Computed values

TASK on r2SCAN+rVV10 geometries predicts that a shorted capacitor of polar (Pca21) Hf0.5Zr0.5O2 (001) between Si-ended CoSi2(001) electrodes (8 cation planes thick, ordered alloy, fluorite-type CoSi2 strained to fit the film, abrupt single-domain model, polarization counted from cubic fluorite, with 1/2 O added for each outermost cation at its top interface) (remark: not checked against measurements; the electrode is strained by up to 5.1%) has a difference between the polarities in the two interfaces' mean electron barrier (polarized up minus down) of -0.98 eV.

r2SCAN+rVV10 predicts that a shorted capacitor of polar (Pca21) Hf0.5Zr0.5O2 (001) between W(110) electrodes (8 cation planes thick, ordered alloy, bcc W strained to fit the film, abrupt single-domain model, polarization counted from cubic fluorite, with Mg in place of all the outermost cations and 1 O removed for each outermost cation at its top interface) (remark: not checked against measurements) has a difference between the polarities in the two interfaces' mean electron barrier (polarized up minus down) of -0.35 eV, an energy difference between the polarities (polarized up minus down) of -0.38 J/m² and a voltage on the top electrode that makes both polarities equally stable (to first order) of 0.34 V.

PBEsol on r2SCAN+rVV10 geometries predicts that a shorted capacitor of wurtzite Al0.67Sc0.33N (0001) on Pt(111) and under Ti(0001) (8 cation planes thick, ordered alloy with zigzag chains of the rarer cation, fcc Pt and hcp Ti strained to fit the film, single domain) (remark: not checked against measurements; an electrode reconstructed; an interface reacted) has a difference between the polarities in the two interfaces' mean electron barrier (polarized up minus down) of -0.51 eV and an energy difference between the polarities (polarized up minus down) of 2.38 J/m².

LDA on r2SCAN+rVV10 geometries predicts that a shorted metal-ferroelectric-metal structure of Pca2_1 HfO₂(111) with Ru(0001) as top and bottom electrodes (6 cation planes thick, hcp Ru strained to fit the film, abrupt single-domain model, polarization counted from cubic fluorite, with 1 O removed for each outermost cation at its top interface) (remark: not checked against measurements) has a difference between the polarities in the two interfaces' mean electron barrier (polarized up minus down) of -0.27 eV and an energy difference between the polarities (polarized up minus down) of 0.29 J/m².

r2SCAN+rVV10 gives a T-phase (P4mm) PbZr₀.₅Ti₀.₅O₃ (001) layer between two grounded Ir (001) contacts (16 cation planes thick, ending in (Zr,Ti)O2 below and PbO above, ordered alloy, fcc Ir strained to fit the film, abrupt single-domain model) (remark: not checked against measurements; a band edge is near the Fermi level in r2SCAN+rVV10, so carriers may spill into the film) a difference between the polarities in the two interfaces' mean electron barrier (polarized up minus down) of 0.47 eV.

PBEsol on r2SCAN+rVV10 geometries predicts that a shorted capacitor of polar (Pca21) ZrO2 (001) between W(110) electrodes (8 cation planes thick, bcc W strained to fit the film, abrupt single-domain model, polarization counted from cubic fluorite, with 1/2 F added for each outermost cation at its top interface) (remark: not checked against measurements) has a difference between the polarities in the two interfaces' mean electron barrier (polarized up minus down) of 0.07 eV and an energy difference between the polarities (polarized up minus down) of -0.07 J/m².

TASK on r2SCAN+rVV10 geometries gives a shorted capacitor of polar (Pca21) Hf0.5Zr0.5O2 (001) between Mo(110) electrodes (8 cation planes thick, ordered alloy, bcc Mo strained to fit the film, abrupt single-domain model, polarization counted from cubic fluorite, with Zr in place of all the outermost cations at its top interface) (remark: not checked against measurements) a difference between the polarities in the two interfaces' mean electron barrier (polarized up minus down) of 0.29 eV.

r2SCAN+rVV10 predicts that a shorted capacitor of polar (Pca21) ZrO2 (001) between Ti-ended TiN(111) electrodes (8 cation planes thick, rock-salt TiN strained to fit the film, abrupt single-domain model, polarization counted from cubic fluorite, with 1/2 N added for each outermost cation at its top interface) (remark: not checked against measurements; a band edge is near the Fermi level in r2SCAN+rVV10, so carriers may spill into the film; electrons in the film probably pin an interface's barrier) has a difference between the polarities in the two interfaces' mean electron barrier (polarized up minus down) of 0.13 eV.